DFT results

Q: What does HSE06 on r2SCAN geometries give for a Ga atom (bonded to 4 O at 1.82 to 1.88 Å) in InGaZnO₄ in a low-density amorphous state at 5.24 g/cm³ (pristine structure from quench run 6) (remark: such values missed their lab check; a learned potential made the glass)?
A: The C_Q(⁷¹Ga) is 12.0 MHz.

Task: estimate the r2SCAN molecular dynamics result for one impact of a neutral 25 eV H atom on rearranged form of amorphous SiO2 with F (incident along the normal, aimed at a point 0.1 Å from the highest Si atom, on a line that passes 0.89 Å from F 0.8 Å above the top and 0.10 Å from Si 0.4 Å below the top, slab at 0 K, depths below the host's highest atom, negative above it) (remark: one trajectory, not a mean; a learned potential made the glass).
Answer: instantaneous slab kinetic energy (t = 52.6 fs) 0.64 eV